With rigid-ion Morse (force field), we obtain for orthorhombic Ti2CaSrO6 (Cmcm) (-1.5% isotropic strain within the (010) plane) an E_strained − E_unstrained of 4.138 meV/atom and a mean in-plane stress σ_∥ (positive = tensile) of -3.792 GPa.

With PBEsol, we obtain for orthorhombic Hf3NbO8 (C222) (ε = +2.4% along [100], all other strain components zero) a density of states within about 0.4 eV of the Fermi energy of 0.333 states/eV per atom, an E_strained − E_unstrained of 6.175 meV/atom and a tension-positive uniaxial stress of 6.422 GPa.